DFT results

Calculations on the reaction cyclo[C(CH2CH3)(SiH2)CHCHCHCH]* → cyclo[C(CH2CH3)(SiH)CHCHCHCH]* + H* on Ru/Si-terminated CsCl-type RuSi(110) with rev-vdW-DF2 yield a Si-H distance in the transition state (breaking bond) of 3.40 Å, a magnitude of the transition state's imaginary frequency (rigid slab) of 489 cm-1, a net Bader charge on the adsorbate in the transition state of -0.14 e and a zero-point correction to the forward barrier of -0.09 eV.
With rev-vdW-DF2, we obtain for the reaction Si3H8* + Cl* → SiH3SiH2SiH2* + HCl* on Si-terminated CoSi2(111) (remark: a lower path, on which other bonds change too, may exist; DFT didn't follow the whole path) a Si-H distance in the transition state (breaking bond) of 1.88 Å, a H-Cl distance in the transition state (forming bond) of 1.52 Å, a magnitude of the transition state's imaginary frequency (rigid slab) of 649 cm-1, a net Bader charge on the adsorbate in the transition state of -0.43 e and a zero-point correction to the forward barrier of -0.15 eV.
With rev-vdW-DF2, we obtain for Si2H6(ads) → SiH3SiH2(ads) + H(ads) on Si-terminated NiSi2(111) a Si-H distance in the transition state (breaking bond) of 1.73 Å, a magnitude of the transition state's imaginary frequency (rigid slab) of 515 cm-1, a net Bader charge on the adsorbate in the transition state of -0.23 e and a zero-point correction to the forward barrier of -0.10 eV.
Calculations on the reaction SiH2Br* → SiHBr* + H* on Si-terminated C49-TiSi2(021) (axes a < c < b) with rev-vdW-DF2 (remark: the barrier may be too low, as DFT didn't follow the whole path) yield a Si-H distance in the transition state (breaking bond) of 2.21 Å, a magnitude of the transition state's imaginary frequency (rigid slab) of 310 cm-1, a net Bader charge on the adsorbate in the transition state of -0.71 e and a zero-point correction to the forward barrier of -0.08 eV.
With rev-vdW-DF2, we obtain for the surface reaction Si2H6* + I* → SiH3SiH2* + HI* on the Si-terminated Mo3Si(110) surface a Si-H distance in the transition state (breaking bond) of 4.22 Å, a H-I distance in the transition state (forming bond) of 1.64 Å, a magnitude of the transition state's imaginary frequency (rigid slab) of 113 cm-1, a net Bader charge on the adsorbate in the transition state of -0.23 e and a zero-point correction to the forward barrier of -0.07 eV.
With rev-vdW-DF2, we obtain for the loss of one H atom from adsorbed SiH2N(CH3)2 to the Ni/Si-terminated NiSi(111) surface, leaving SiHN(CH3)2* and H* (remark: the surface itself rearranges) a Si-H distance in the transition state (breaking bond) of 2.11 Å, a magnitude of the transition state's imaginary frequency (rigid slab) of 435 cm-1, a net Bader charge on the adsorbate in the transition state of -0.21 e and a zero-point correction to the forward barrier of -0.07 eV.
With rev-vdW-DF2, we obtain for H abstraction from SiHN(C(CH3)(NCH3))(CH3)* by the Si-terminated IrSi(011) surface (lattice constants b < a < c) to give SiN(C(CH3)(NCH3))(CH3)* and H* a Si-H distance in the transition state (breaking bond) of 1.83 Å, a magnitude of the transition state's imaginary frequency (rigid slab) of 318 cm-1, a net Bader charge on the adsorbate in the transition state of 0.11 e and a zero-point correction to the forward barrier of -0.09 eV.
With rev-vdW-DF2, we obtain for Si3H8(ads) → SiH3SiHSiH3(ads) + H(ads) on MoSi2(112) (tetragonal, Si termination, O precoverage 12.1 nm⁻²) (1.24 nm² surface supercell) (remark: the layer has a lower arrangement that the search missed; the surface itself rearranges; may include a further rebuilding of the surface) a Si-H distance in the transition state (breaking bond) of 2.12 Å, a magnitude of the transition state's imaginary frequency (rigid slab) of 1010 cm-1, a net Bader charge on the adsorbate in the transition state of -0.28 e and a zero-point correction to the forward barrier of -0.04 eV.
Calculations on the reaction SiH2N(CH3)2* → SiHN(CH3)2* + H* on Mo(321) with rev-vdW-DF2 yield a Si-H distance in the transition state (breaking bond) of 2.10 Å, a magnitude of the transition state's imaginary frequency (rigid slab) of 559 cm-1, a net Bader charge on the adsorbate in the transition state of -0.66 e and a zero-point correction to the forward barrier of -0.07 eV.
With rev-vdW-DF2, we obtain for the elementary step SiH3I* → SiH2I* + H* on the Si-terminated (011) surface of PtSi (axes b < a < c) a Si-H distance in the transition state (breaking bond) of 1.61 Å, a magnitude of the transition state's imaginary frequency (rigid slab) of 191 cm-1, a net Bader charge on the adsorbate in the transition state of -0.13 e and a zero-point correction to the forward barrier of -0.06 eV.
Calculations on the reaction SiHN(CH3)2* → SiN(CH3)2* + H* on Si-terminated TiSi(210) (axes b < c < a) with rev-vdW-DF2 yield a Si-H distance in the transition state (breaking bond) of 2.04 Å, a magnitude of the transition state's imaginary frequency (rigid slab) of 764 cm-1, a net Bader charge on the adsorbate in the transition state of -0.59 e and a zero-point correction to the forward barrier of -0.09 eV.